First-principles data

Compound  Case  Method  Remark  C_Q(⁷¹Ga) [MHz]
glassy InGaZnO₄  Ga atom (bonded to 4 O; 3.72 Å from the defect) at an O vacancy holding one H (charge +1; as H on metal; the missing O was bonded to 1 Ga and 2 Zn; nearest metals Zn at 1.8 Å, Zn at 2.6 Å, Ga at 3.5 Å, Zn at 3.6 Å and Zn at 3.6 Å)  LAK on r²SCAN geometries  such values missed their lab check; a learned potential made the glass; includes a lasting rearrangement of the glass; the sign means little, as η is near 1  -6.2